| Crystal | Case | Theory | Remark | Result |
|---|---|---|---|---|
| H-terminated Si(001)-(2×1) slab with both in-plane lattice constants changed by −3.0% | neutral Sb atom on Si's site, 2.22 nm² cell | r²SCAN+rVV10 | a state is metallic, and so sensitive to the k-mesh | mean length of the Sb atom's bonds to the host (in the top atomic layer) 2.57 Å; mean length of the Sb atom's bonds to the host (in the second atomic layer) 2.55 Å; mean length of the Sb atom's bonds to the host (in the third atomic layer (between the dimer rows)) 2.55 Å; mean length of the Sb atom's bonds to the host (in the third atomic layer (under a dimer row)) 2.54 Å; mean length of the Sb atom's bonds to the host (in the fourth atomic layer (between the dimer rows)) 2.55 Å; mean length of the Sb atom's bonds to the host (in the fourth atomic layer (under a dimer row)) 2.51 Å |
| clean Si(001)-2×1 terminated by a monolayer of Ge | neutral Sb atom on Si's site, 2.36 nm² cell | r²SCAN+rVV10 | - | mean Sb–host bond distance with Sb in the 2nd atomic layer 2.62 angstrom; mean length of the Sb atom's bonds to the host (in the third atomic layer (between the dimer rows)) 2.58 Å; mean length of the Sb atom's bonds to the host (in the third atomic layer (under a dimer row)) 2.80 Å; mean length of the Sb atom's bonds to the host (in the fourth atomic layer (between the dimer rows)) 2.58 Å; mean length of the Sb atom's bonds to the host (in the fourth atomic layer (under a dimer row)) 2.55 Å; average Sb–host bond length for Sb in the sixth atomic layer 2.56 angstrom |